Crystal, Symmetry, Case, Functional, Remark, Result
SrPb2SnO, P4/mmm, -, r²SCAN, doubtful: the cell and its end members may not have kept one structure, alloy formation enthalpy from the Pm-3m parent compounds Sr3SnO and Pb3SnO -91.47 meV atom⁻¹
Au3Ag2In, P-6m2, -, r²SCAN, -, V/N 18.3 Å3/atom
(010)-oriented Si surface, P21/m, "hydrogen-terminated film, 7.7 Å thick", DFT-LDA, doubtful: it includes the strain energy of another functional's geometry, surface energy γ relative to the bulk crystal and gas-phase H2 0.065 J/m^2
CsAuF6, R-3m, -, HSE, -, ΔEf -1.55 eV per atom
Ac4Cu4O4Se3S, I4mm, -, GGA-PBEsol, -, ΔEf -2.05 eV per atom
SrMg2PtGa, I4mm, "(100) surface, 4.4 Å film", r²SCAN+SOC, doubtful: it includes the strain energy of another functional's geometry, surface formation energy 0.85 J/m^2
Sr2LaRh4Sb3, P-4m2, "neutral strontium-site vacancy, supercell of 30 atoms", GGA-PBEsol, -, average DOS within approximately ±0.4 eV of the Fermi level 0.638 states/eV per atom
Nb2MnSi2, P4/mbm, "antimony on the silicon site, 1/12 substitution", r²SCAN, not the ground state, "cell length a 6.554 Å; c-axis lattice parameter 3.588 Å; doped-site bond distance d_avg, averaged over the 9 nearest neighbours 2.705 Å; change in cell volume per atom 2.586 %"
Au4SiSb11Se12, Cm, -, HSE, -, average DOS within approximately ±0.4 eV of the Fermi level 0.265 states/eV per atom
Mg2Cd4S5Se, Cm, "neutral Mg interstitial, 36-atom cell", DFT-LDA, doubtful, total spin magnetic moment of the cell 0.000 μ_B
ZrPd6Ga, P4/mmm, "copper on the palladium site (next to 2 Ga, 8 Pd and 2 Zr), 1/24 substitution", r²SCAN, doubtful, average DOS within approximately ±0.4 eV of the Fermi level 0.303 states/eV per atom
AlGe13C2, P1, well-separated dopants, r²SCAN+D3(BJ), -, average DOS within approximately ±0.4 eV of the Fermi level 0.139 states/eV per atom
MnFe2Co, P-6m2, -, SevenNet-l3i5 (machine-learned potential), -, B0 102 GPa
LaYAg2, Fm-3m, -, r²SCAN, -, cell length a 7.454 Å
(100)-oriented Pt4Ni3Ga surface, I4/mmm, slab thickness = 9.6 Å, GGA-PBEsol, -, work function 5.29 eV
ordered Sn0.5Ge0.5, P-1, "neutral germanium-site vacancy (site 2 of 3), supercell of 24 atoms", GGA-PBEsol, -, average DOS within approximately ±0.4 eV of the Fermi level 0.287 states/eV per atom